alpha-quartz SiO2 (P3221), B on Si's site next to F on O's site, charge 0 / r2SCAN meta-GGA / Bader effective charge of an individual Si atom at a distance of 4.6 Å from the defect center 3.23 e
Si(100)-(2×1), with one H on each dimer atom, surface Si atom (bonded to H and 2 Si, and to Ge of the adsorbate; level with the adsorbate-free surface's top heavy atom) beside reacted GeCl4 (split into Cl3Ge (on Si) and Cl (on Si)), coverage 0.85 per nm² / r2SCAN on r2SCAN+rVV10 geometries (remark: other products may be lower) / Q_Bader of Si (ground state) 0.72 e / final-state partial charge on Si from Bader analysis, including the charge of the core hole -0.46 e
bare NiSi(010), in the setting Pnma, whose b is the shortest axis, surface Si atom (bonded to 4 Ni and Si, and to O of the adsorbate; 0.1 Å below the adsorbate-free surface's top heavy atom; one of 2 alike) beside intact adsorbed acetylacetone (enol), coverage 0.89 per nm² / r2SCAN on r2SCAN+rVV10 geometries (remark: the thin slab distorts; the surface is metastable, as it has a lower form) / Q_Bader of Si (ground state) 0.77 e / final-state partial charge on Si from Bader analysis, including the charge of the core hole 0.06 e
pristine (0001) facet of β-phase Si₃N₄, surface Si atom (bonded to H and 3 N; 0.2 Å below the adsorbate-free surface's top heavy atom) beside reacted EtSH (split into C2H5S (on N and Si) and H (on Si)), coverage 0.67 × 10¹⁴ cm⁻² / r2SCAN on r2SCAN+rVV10 geometries (remark: the surface is metastable, as it has a lower form; other products may be lower) / Q_Bader of Si (ground state) 2.95 e / final-state partial charge on Si from Bader analysis, including the charge of the core hole 2.65 e
bare CoSi2(111), ending in a Si-Co-Si trilayer, surface Si atom (bonded to 3 Co and 3 Si, and to Co of the adsorbate; 0.1 Å above the adsorbate-free surface's top heavy atom) beside intact adsorbed CoCp(CO)2, coverage 0.91 per nm² / r2SCAN on r2SCAN+rVV10 geometries (remark: partly dissociated, with a bond stretched by over 18%) / Q_Bader of Si (ground state) 0.52 e / final-state partial charge on Si from Bader analysis, including the charge of the core hole -0.40 e